First-principles data

[DFT-r2SCAN] NaI2O4F3 (space group C2/m): ε_∞ (r2SCAN) = 3.05
[DFT-r2SCAN] Mg3AsBr3 (space group Pm-3m): ε_∞ (r2SCAN) = 4.95
[DFT-r2SCAN] Al2ScLuO6 (space group P-3m1): ε_∞ (r2SCAN) = 3.70
[DFT-r2SCAN] cadmium hydroxide bromide (Cd(OH)Br) (space group P21/c): ε_∞ (r2SCAN) = 3.44
[DFT-r2SCAN] LuYS3 (space group Imm2): ε_∞ (r2SCAN) = 5.66
[DFT-r2SCAN] actinium(III) iodide (AcI3) (space group Cmcm): ε_∞ (r2SCAN) = 4.60
[DFT-r2SCAN] AlBaSiH (space group P3m1): ε_∞ (r2SCAN) = 12.06
[DFT-r2SCAN] NaYO2 (space group R-3m): ε_∞ (r2SCAN) = 3.35
[DFT-r2SCAN] Zn2NBr (space group Pna21): ε_∞ (r2SCAN) = 4.93
[DFT-r2SCAN] NaHCl2 (space group C2/m): ε_∞ (r2SCAN) = 2.41
[DFT-r2SCAN] TaSr2SbO6 (space group P21/c): ε_∞ (r2SCAN) = 5.58
[DFT-r2SCAN] AlCdSbTe (space group R3m): ε_∞ (r2SCAN) = 9.03
[DFT-r2SCAN] Cs3SbTe3 (space group R3m): ε_∞ (r2SCAN) = 4.81
[DFT-r2SCAN] triiodoborane (BI3) (space group P63/m): ε_∞ (r2SCAN) = 3.72
[DFT-r2SCAN] NbBiBa2O6 (space group R-3): ε_∞ (r2SCAN) = 5.47
[DFT-r2SCAN] AlRbSiTe4 (space group I222): ε_∞ (r2SCAN) = 5.43
[DFT-r2SCAN] rubidium hexafluoroantimonate (RbSbF6) (space group R-3): ε_∞ (r2SCAN) = 2.00
[DFT-r2SCAN] barium beryllium fluoride (BaBeF4) (space group I41/a): ε_∞ (r2SCAN) = 2.19
[DFT-r2SCAN] defect chalcopyrite cadmium selenogallate (space group I-4): ε_∞ (r2SCAN) = 6.64 [observed: electronic permittivity = 6.7 (in the basal plane)]
[DFT-r2SCAN] AlSrSiH (space group P3m1): ε_∞ (r2SCAN) = 11.29
[DFT-r2SCAN] Zn2CdPBr3 (space group Pm): ε_∞ (r2SCAN) = 4.61
[DFT-r2SCAN] PdRb2Se2 (space group Immm): ε_∞ (r2SCAN) = 5.71
[DFT-r2SCAN] B2O3 (space group R3): ε_∞ (r2SCAN) = 2.17
[DFT-r2SCAN] Ga2BeTe4 (space group I-4): ε_∞ (r2SCAN) = 8.97
[DFT-r2SCAN] Ba2NF (space group R-3m): ε_∞ (r2SCAN) = 4.88
[DFT-r2SCAN] GaBiO3 (space group Pm): ε_∞ (r2SCAN) = 5.09
[DFT-r2SCAN] Hg2BiPbF7 (space group P1): ε_∞ (r2SCAN) = 3.09
[DFT-r2SCAN] Al2PbS4 (space group I422): ε_∞ (r2SCAN) = 6.28
[DFT-r2SCAN] potassium calcium triiodide (KCaI3) (space group Cmcm): ε_∞ (r2SCAN) = 3.42
[DFT-r2SCAN] KCuTe (space group P63/mmc): ε_∞ (r2SCAN) = 6.53
[DFT-r2SCAN] β-bismuth(I) iodide: ε_∞ (r2SCAN) = 8.96
[DFT-r2SCAN] AgC2O2 (space group C2/m): ε_∞ (r2SCAN) = 4.01